DFT (r2SCAN) predicts that Mg$_{6}$Sc$_{5}$Zr$_{3}$ in Amm2 has a mean interatomic distance between scandium and its 12 nearest neighbouring atoms of 3.209 angstrom.

WC gives a germanium atom occupying an oxygen lattice site ($\mathrm{Ge_{O}}$) (site 1 of 3) in O$_{5}$Ta$_{2}$ in Pmmn (with 10% germanium) (remark: doubtful) a M$_{tot}$ per cell of 0.003 μB.

PET-OMat-S (machine-learned potential) gives Co$_{3}$Ni$_{2}$Pd in P$\bar{6}$m2 a cell volume per atom of 11.7 Å^3/atom.

DFT (PBEsol) gives a (11$\bar{2}$0)-oriented surface of BaOSZn in P3m1 (4.0 Å thin film) a VBM depth below vacuum of 4.27 eV.

DFT (r2SCAN) predicts that MoTa$_{5}$ in Cmmm has a unit cell dimension a of 4.636 angstrom, a b-axis lattice constant of 13.95 angstrom, a cell parameter along the c axis of 3.264 angstrom, a density of 15.75 g/cm^3, an average nearest-neighbor distance ⟨d$_{NN}$⟩ of 2.800 angstrom and a shortest interatomic distance of 2.761 angstrom.

DFT (LDA) predicts that a (1 0 0)-oriented surface of GeSc$_{5}$Te$_{4}$ in I4/m (9.1 Å thin film) has an electronic DOS in a window of about ±0.2 eV centered on the Fermi energy of 0.685 states/eV per atom.

r2SCAN+SOC gives a neutral Mo vacancy (site 3 of 4) in Mo4SSe6Te in Pm (24-atom cell, from the pure elements) (remark: doubtful: it includes the strain energy of another functional's geometry) a ΔE$_{f}$ of 4.42 eV.

DFT (PBEsol) predicts that a (100) slab of AgAl (thickness ≈ 9 Å, indexed as {110} in the underlying cubic cell, Ga substituted for the outermost Al) has an average nearest-neighbor distance ⟨d$_{NN}$⟩ of 2.753 angstrom, a vertical distance between the top and bottom atoms of 7.184 angstrom and a shortest interatomic distance between a substituted site and the remainder of the film of 2.764 angstrom.

HSE06+D3 predicts that a sheet of SnZnS2 in Cm (3 layers) has a cleavage energy of 0.31 J/m2.

hybrid DFT (HSE06) gives neutral antisite tungsten on the molybdenum sublattice ($\mathrm{W_{Mo}}$) (6-fold site) in Ge$_{6}$Mo$_{5}$W$_{5}$ in P1 (relative to the pure elements, supercell of 32 atoms) (remark: doubtful: it includes the strain energy of another functional's geometry) a ΔE$_{f}$ of 0.49 eV.

DFT (LDA) predicts that a palladium atom occupying a platinum lattice site ($\mathrm{Pd_{Pt}}$) (site 1 of 2) in Al$_{16}$Pt$_{7}$Ti$_{6}$ in Fm$\bar{3}$m (1 out of 7) has an electronic DOS in a window of about ±0.4 eV centered on the Fermi energy of 0.354 states/eV per atom.

DFT (r2SCAN) gives Nb substituting for Ti (site 3 of 7) in Ti7Cu3Al4 in P4mm (14.3% Nb) an electronic DOS in a window of about ±0.4 eV centered on the Fermi energy of 0.842 states/eV per atom.